First-principles data

titanium nickel antimonide (Ti6NiSb6) (P-62m) by r²SCAN → modulus of rigidity (G) 52 GPa, Young's modulus 134 GPa
Sc2Zr3MoN6 (Cmmm) by PBEsol → modulus of rigidity (G) 153 GPa, Young's modulus 385 GPa
magnesium chromium sulfide (MgCr5S8) (I-4m2) by r²SCAN → modulus of rigidity (G) 34 GPa, Young's modulus 90 GPa
V-Tc compound V3Tc2 (I4/mmm) by r²SCAN → modulus of rigidity (G) 125 GPa, Young's modulus 323 GPa
strontium lead molybdenum oxide (SrPbMo2O8) (I-4) by r²SCAN+rVV10 → modulus of rigidity (G) 32 GPa, Young's modulus 85 GPa
scandium cobalt boride (ScCo3B2) (P6/mmm) by r²SCAN → modulus of rigidity (G) 144 GPa, Young's modulus 356 GPa
Ni2SbTe2 (P63/mmc) by r²SCAN → modulus of rigidity (G) 19 GPa, Young's modulus 49 GPa
H2Si2O3 (C2) by r²SCAN+D4 → modulus of rigidity (G) 12 GPa, Young's modulus 30 GPa
rubidium gadolinium scandium oxide (Rb5Gd2Sc3O10) (C2/m) by r²SCAN+rVV10 → modulus of rigidity (G) 58 GPa, Young's modulus 146 GPa
Cu5Au3Te (Cmcm) by r²SCAN → modulus of rigidity (G) 24 GPa, Young's modulus 64 GPa
vanadium nickel boride (VNiB3) (Cmcm) by PBEsol → modulus of rigidity (G) 179 GPa, Young's modulus 446 GPa
NaTl (P4/mmm) by r²SCAN → modulus of rigidity (G) 6 GPa, Young's modulus 16 GPa